Computed values

Formula & Space group & System & Functional & Remark & Result \\
\hline
a-InZnO (In:Zn = 1:1) & - & O atom (bonded to 3 In; 3.07 Å from the defect) at an O vacancy holding one H (charge -1; as H on metal; the missing O was bonded to 1 In and 2 Zn; nearest metals Zn at 1.8 Å, In at 2.4 Å, Zn at 2.4 Å, In at 3.4 Å and Zn at 3.7 Å) & r2SCAN & such values missed their lab check; a learned potential made the glass; it may ionize in a larger cell; metals trap two of the electrons, and in HSE06 such forms are almost never as stable as charge +1 & ¹⁷O quadrupolar coupling constant C_Q 5.83 MHz; EFG asymmetry parameter η 0.24 \\
cubic zinc sulphide & - & S_Zn, charge +2, Cs symmetry, atom: the defect's S, with 2 S as neighbours & r2SCAN & the structure may be metastable in r2SCAN; the ground state's spin is unsure; the defect has a further local mode, which wasn't calculated & Einstein frequency along the stiffest axis (all other atoms fixed) 391 cm⁻¹; second-highest vibrational wavenumber from the single-atom partial Hessian (all other atoms frozen) 310 cm⁻¹; single-atom vibrational frequency in the softest direction with all other atoms frozen 160 cm⁻¹ \\
cleavage of SiH2Cl2* into SiHCl2* + H* on a TaSi2(10-12) slab terminated by Si and pre-covered by 3.9 N(CH3)2 per nm² & - & surface cell area 1.53 nm² & rev-vdW-DF2 & this method missed its lab check on clean surfaces' barriers; the layer rearranges into a higher form than its reference, and a lower one may exist; getting through the layer probably has a higher barrier & transition-state energy relative to the gas-phase reactant -0.16 eV \\
bare Ir(111) & - & ordered monolayer of the phosphonic acid C12H27O3P (R-PO(OH)2 → RPO3* + H2, R = dodecyl) & rev-vdW-DF2 & this kind of calculation missed its lab check & surface coverage that minimizes the energy per molecule (out of 3.93, 4.49 and 5.24) 4.49 molecules/nm² \\
amorphous InGaZnO4 (cooled at 270 K/ps) & - & O atom (neighbours Ga at 1.86 Å (which has 4 O), In at 2.11 Å (3 O), In at 2.22 Å (5 O); 4.03 Å from the defect) at an O vacancy holding one H (charge 0; as H on metal; the missing O was bonded to 2 In and 1 Ga; nearest metals In at 2.0 Å, In at 2.1 Å, Ga at 2.2 Å, Ga at 3.4 Å and In at 3.5 Å) & LAK on r2SCAN geometries & a learned potential made the glass; the structure isn't a minimum in HSE06; this form is never the stable one in HSE06 & spin-up minus spin-down s-electron count in the atomic PAW sphere 0.004 electrons; p-electron spin moment of the atom within its PAW sphere 0.049 electrons \\
gaseous GaCl2(hmds) & - & name: (bis(trimethylsilyl)amido)dichlorogallium & binary-encounter-Bethe (BEB) theory on Hartree-Fock orbitals with an ωB97M-V threshold & not checked against measurements & total electron ionization cross section at 10 eV 0.145 Å²; total electron ionization cross section at 12 eV 0.497 Å²; total electron ionization cross section at 15 eV 3.02 Å²; total electron ionization cross section at 20 eV 10.7 Å²; total electron ionization cross section at 30 eV 21.7 Å²; total electron ionization cross section at 50 eV 30.8 Å² \\
HfB2 & P6/mmm & Si on Hf's site & RPBE on r2SCAN geometries & not checked against measurements; may not be converged with the cell's size & heat of solution of silicon (references: bulk Si and bulk Hf) 5.91 eV \\
zircon (ZrSiO4) & - & nearest-neighbor P_Si–V_Zr pair, charge 0, spin 1/2, about C1 symmetry, nucleus: P with 4 O at 1.50 to 1.57 Å, part of the defect, 3.28 Å from the atom with the most spin & r2SCAN on HSE06 geometries & this charge is never the stable one & N↑ − N↓ in the atom's Voronoi cell 0.000 electrons \\
a Ga vacancy near the interface of SiO2 on the polar faces of GaN & - & 3.3 Å into the GaN from interface 1, the Ga face, (0001), of GaN against SiO2, at a site bonded to 4 N & HISS & one site in one model; not converged with the cell's size; the same calculation in HSE06 missed its lab check & U_eff (q = -1) 0.61 eV; U_eff (q = -2) 0.56 eV \\
wurtzite AlN & P63mc & Os on Al's site, net spin 3 μB at charge -2 and 2 μB at charge -3 & DD-r2SCAN & such values missed their lab check & luminescence band width at 0 K for capture of a hole by the defect with charge -3 0.47 eV \\
cobalt disilicide & Fm-3m & randomly placed F atoms on Co sites, 36% of Co sites, equivalent to 12.1 per 100 total lattice sites, no thermal vibrations, isotropic average & r2SCAN + Kubo-Greenwood on PBEsol geometries & the true value may be far higher, owing to localization; the lattice partly rebuilt itself on relaxing; a cell changed shape, which a film might not allow & electrical resistivity in the T → 0 limit 398 μΩ cm; residual electrical resistivity normalized by defect concentration 33 μΩ cm per % of sites \\
α-cristobalite SiO2(101) with 4.9 single silanols per nm² & - & reaction O-SbBr2* + H2O → O-SbBr(OH)* + HBr (co-reactant's ligand exchange; following O-H* + SbBr3 → O-SbBr2* + HBr; the grafted Sb is bonded to one O of the surface), 1.63 nm² cell & transition-state theory on r2SCAN+rVV10 & this method missed its lab check on barriers; a barrierless path may exist; a lower path may exist; the products lie above the transition state & log10 of the gas-surface reaction rate in s⁻¹ per free site at a reactant gas pressure of 1 Torr and 100 °C -0.5; log10 of the gas-surface reaction rate in s⁻¹ per free site at a reactant gas pressure of 1 Torr and 200 °C -0.2; log10 of the gas-surface reaction rate in s⁻¹ per free site at a reactant gas pressure of 1 Torr and 300 °C 0.0; log10 of the gas-surface reaction rate in s⁻¹ per free site at a reactant gas pressure of 1 Torr and 400 °C 0.1; log₁₀ of the first-order rate constant for reaction from the adsorbed state, in s⁻¹, at 100 °C 1.3; log₁₀ of the first-order rate constant for reaction from the adsorbed state, in s⁻¹, at 200 °C 3.5 \\
Mn incorporated on an interfacial Al lattice site in a commensurate Al3Sc(111)/Ti(0001) heterostructure & - & on the Al site 1.2 Å from the interface, 1 solute atom per 0.87 nm², 1:4 surface cell match, 0° rotation, Ti strained by -1.6% and -1.6% & r2SCAN & not checked against measurements; an idealized interface, with no sites tried inside the Ti & segregation energy from substitutional solution in the Al3Sc bulk (negative when the solute is bound) 0.25 eV \\
intermediate of the gas-phase silylation Ir(acac)(cod) + SiH2Cl2 → Ir(SiHCl2)(cod) + Hacac & - & singlet, whose only reacting bonds are the old Ir-O and the new Ir-Si; Hacac: acetylacetone (enol), acac: acetylacetonate, cod: 1,5-cyclooctadiene & r2SCAN-D4//ωB97X-D3(BJ) & not checked against measurements & ΔH(298 K) relative to separated reactants -77.5 kJ/mol \\
gaseous Ir(C2H5)(CO)4 & - & - & ωB97X-D3(BJ) & - & magnitude of the dipole moment 0.35 D \\
AlN, layered hexagonal, buckling suppressed by constraint, cation-site dopants B (4.17%) and Lu (4.17%) & - & fully relaxed, single Al44B2Lu2N48 SQS & r2SCAN+rVV10 & not checked against measurements & E − E_wz 252.6 meV per formula unit \\